Computed values

## monoclinic Mg2ZnO3 (C2/m), (001)-plane biaxial strain: -2%
PBEsol results
low-frequency dielectric constant: 13

## tetragonal BiYO2Te (I4mm), +0.8% [100] uniaxial strain
PBE+D3(BJ) results
low-frequency dielectric constant: 50

## NiAs-type MgTe (P6_3/mmc)
PBEsol results
low-frequency dielectric constant: 19
measured: MgTe (β, wurtzite, P63mc): static permittivity = 6.1

## β-Si3N4 (P63/m), +1% uniaxial strain along [0001]
PBE results
low-frequency dielectric constant: 8
measured: unstrained Si3N4 (β, P63/m): static permittivity = 7.9 (ceramic, 298 K)